Simulation summary

- reaction SiH2I2* → SiH2I* + I* on Si-terminated ZrSi2(021) (axes c < a < b): rev-vdW-DF2 breaking I-Si bond distance at the TS 2.57 Å, imaginary frequency of the transition state (magnitude, rigid slab) 1 cm^-1, q_Bader(ads) at the TS -0.26 e, zero-point energy correction to the forward activation energy -0.03 eV
- CH3CH(OH)CH2NCH2 adsorption on Ni-terminated δ-Ni2Si(100), axes ordered b < a < c: r²SCAN+rVV10//rev-vdW-DF2 (remark: the same calculation in rev-vdW-DF2 missed its lab check on binding energies) harmonic Gibbs free energy of adsorption at 10 Pa and 200 °C -0.77 eV, harmonic Gibbs free energy of adsorption at 10 Pa and 300 °C -0.49 eV, harmonic Gibbs free energy of adsorption at 10 Pa and 400 °C -0.21 eV
- a 4-atom Ti cluster on Cu(111), unreacted with the surface: r²SCAN+rVV10 (remark: this method missed its lab check) energy of the heaped or upright form less the flat-lying form 0.90 eV
- the reaction Rh(CH2CHCH2)3* + H* → Rh(CH2CHCH2)2* + CH3CHCH2* on Rh(111) precovered with 5.1 H per nm², 1.57 nm² cell: harmonic transition-state theory on r²SCAN+rVV10//rev-vdW-DF2 (remark: the same calculation in rev-vdW-DF2 missed its lab check on clean surfaces' barriers; a lower path, on which other bonds change too, may exist; only an estimate, as no saddle converged; the slab's lower magnetic state isn't used; may be too fast, as any rise to the separated fragments isn't counted) log10 of the forward rate coefficient in s⁻¹ per surface site at 200 °C, for unit coverages of the reactants 7.1, log10 of the forward rate coefficient in s⁻¹ per surface site at 300 °C, for unit coverages of the reactants 8.1, log10 of the forward rate coefficient in s⁻¹ per surface site at 400 °C, for unit coverages of the reactants 8.8